Computed values

compound; case; theory; remark; open-shell broken-symmetry singlet energy relative to the triplet [kJ/mol]
gaseous NbCl3; -; PBE0-D3(BJ); -; 22.2
gaseous MoHBr3; -; PBE0-D3(BJ); -; 36.1
gaseous Ni(mmp)2; mmp: 1-methoxy-2-methyl-2-propoxo; r2SCAN-D4//PBE0-D3(BJ); -; 23.4
gaseous [VBr4]2; -; ωB97M(2)//PBE0-D3(BJ); a ground state's spin is unsure; 0.1
gaseous TiBr2; -; ωB97M(2)//PBE0-D3(BJ); -; 39.9
gaseous MoBr4; -; PBE0-D3(BJ); -; 33.8
gaseous ZrBr2; -; ωB97M(2)//PBE0-D3(BJ); a ground state's spin is unsure; 14.7
gaseous PtCl4; -; ωB97M(2)//PBE0-D3(BJ); -; 9.8